Calculated properties

- Fm-3m Al(100) on C2/c Ba2ZnO3(001): r2SCAN+rVV10 shortest interatomic distance across the interface 1.78 angstrom, interface dipole Δ 2.70 eV
- lanthanum (0001) [P6_3/mmc]/dysprosium dihydride (111) [Fm-3m]: r2SCAN+rVV10 interfacial work of separation 1.63 J/m², shortest interatomic distance across the interface 2.41 angstrom, Φ(La) − Φ(DyH2) 0.449 eV
- tantalum dioxide (100) [P4_2/mnm]/Y2MoO6 (110) [C2/c]: r2SCAN+rVV10 shortest interatomic distance across the interface 1.86 angstrom, interface dipole Δ -1.01 eV
- rhodium silicide (110) [P2_13]/silicon (110) [Fd-3m]: r2SCAN+rVV10 (remark: this method failed a lab check: work of separation) interfacial work of separation 2.50 J/m²